Simulation summary

Bi substituting for Hf in HfSiO4 in F-43m (1 in 4) was studied in DFT (LDA) (remark: doubtful: it includes the strain energy of another functional's geometry), where its substitution energy equals 8.53 eV. Within DFT (r2SCAN), Al on the Hg site (AlHg) in Hg1 S1 Se1 Zn1 in Pmm2 (site fraction 1/8) (remark: doubtful) is found to have a substitution energy of -1.18 eV. Within DFT (LDA), As on the Se site (AsSe) in S5 Se2 Sn4 Te1 in Cm (site fraction 1/4) is found to have a substitution energy of 1.28 eV. Within SevenNet-l3i5 (machine-learned potential), N substituting for O (next to 1 Pd) in Sr2PdO3 in Immm (1 in 15) is found to have a substitution energy of 4.30 eV. Within DFT-PBE, Fe on the Pt site (FePt) in O4 Pt1 Rh1 in Cmmm (site fraction 1/4) is found to have a substitution energy of -2.23 eV. Cd on the Ag site (CdAg) in anti-CdI2-type Ag<sub>2</sub>O (site fraction 1/18) was studied in DFT (r2SCAN), where its substitution energy equals -1.58 eV. Within DFT-PBEsol, Pd on the Ni site (PdNi) in L10 CuNi in P4/mmm (site fraction 1/16) is found to have a substitution energy of -0.11 eV. La on the Y site (LaY) in FeB-type YNi (site fraction 1/16) was studied in SevenNet-0 (machine-learned potential), where its substitution energy equals 0.27 eV. Within DFT-PBEsol, Sb on the Te site (SbTe) (next to 2 Pb and 4 Sn) in Pb1 Sn1 Te2 in P4/mmm (site fraction 1/16) is found to have a substitution energy of 0.97 eV. Within PBE+D3(BJ), Cu on the Hg site (CuHg) in Hg1 Se1 Te1 Zn1 in R3m (site fraction 1/7) (remark: doubtful: it includes the strain energy of another functional's geometry) is found to have a substitution energy of 0.95 eV. Ag on the Sr site (AgSr) in cubic SrF<sub>2</sub> in Fm-3m (site fraction 1/8) was studied in DFT (r2SCAN), where its substitution energy equals 9.45 eV. Within DFT-PBE, Ge on the Ga site (GeGa) in Ga1 Sb1 in P3m1 (site fraction 1/18) (remark: doubtful: it includes the strain energy of another functional's geometry) is found to have a substitution energy of 0.69 eV.